Computed values

* Rb2TiF5 (Immm), (010) surface, 12.6 Å film: r2SCAN+D3(BJ)-ATM workfunction 2.43 eV
* ordered In0.5Ga0.5As0.5Sb0.5 (P4mm), (110) slab, t_film = 16.1 Å: HSE (remark: doubtful: it includes the strain energy of another functional's geometry) E_surf 0.17 J/m²
* Mn2FeGa (P4/mmm), neutral H interstitial, 32-atom cell: PBEsol+DMFT largest long-lived d-shell local moment in the paramagnetic state 2.096 Bohr magnetons, maximum instantaneous local moment of a d shell 2.730 Bohr magnetons
* Cl4Cs2I2Te (I4/mmm): r²SCAN strong optical absorption onset E_onset at 10 μm⁻¹ 2.295 eV, reflectance (589 nm) 22.11 %, RI at 589 nm 2.775, extinction coefficient at 589 nm 0.014, RI at 193 nm 1.527
* Sr2Ir3PtGa4 (P-4m2), Li substituting for Ga (site 1 of 3), 1 in 16: HSE density of states N(E) averaged over approximately EF ± 0.4 eV 0.288 states/eV per atom
* BiSb (R3m): PET-OMAD-S (machine-learned potential) alloy formation energy referenced to the R-3m phases of bismuth and antimony -8.834 meV/atom
* CoIn2NiSb2 (R3m), (11-20) slab, t_film = 8.7 Å: rev-vdW-DF2 density of states N(E) averaged over approximately EF ± 0.2 eV 0.645 states/eV per atom
* Cu3In2 (P-3m1), (0001) surface, 5.4 Å film: GGA-PBEsol (remark: doubtful) workfunction 4.23 eV